monoclinic Cu5In2S7 in C2, #5 / DFT-r2SCAN / zz component of the In electric-field-gradient tensor in its principal axis system: 3.32 ×10²¹ V/m² / electric field gradient asymmetry η at the indium nucleus: 0.37 / magnitude of the In quadrupole coupling constant: 61.9 MHz / highest-frequency In NQR line: 10.2 MHz
monoclinic Tl2H2S in C2/m, #12 / r2SCAN+rVV10 / zz component of the Tl electric-field-gradient tensor in its principal axis system: -13.5 ×10²¹ V/m² / electric field gradient asymmetry η at the thallium nucleus: 0.02 / zz component of the H electric-field-gradient tensor in its principal axis system: 3.22 ×10²¹ V/m² / electric field gradient asymmetry η at the hydrogen nucleus: 0.00 / magnitude of the H quadrupole coupling constant: 0.223 MHz / highest-frequency H NQR line: 0.167 MHz
tetragonal TaNb2Mo5 in I4/mmm, #139 / DFT-r2SCAN / zz component of the Ta electric-field-gradient tensor in its principal axis system: -4.69 ×10²¹ V/m² / electric field gradient asymmetry η at the tantalum nucleus: 0.00 / magnitude of the Ta quadrupole coupling constant: 359 MHz / highest-frequency Ta NQR line: 77.0 MHz / zz component of the Nb electric-field-gradient tensor in its principal axis system: 0.69 ×10²¹ V/m² / electric field gradient asymmetry η at the niobium nucleus: 0.00
monoclinic SrBi2 in P21/m, #11 / r2SCAN+rVV10 / zz component of the Sr electric-field-gradient tensor in its principal axis system: 1.70 ×10²¹ V/m² / electric field gradient asymmetry η at the strontium nucleus: 0.19 / magnitude of the Sr quadrupole coupling constant: 12.5 MHz / highest-frequency Sr NQR line: 2.08 MHz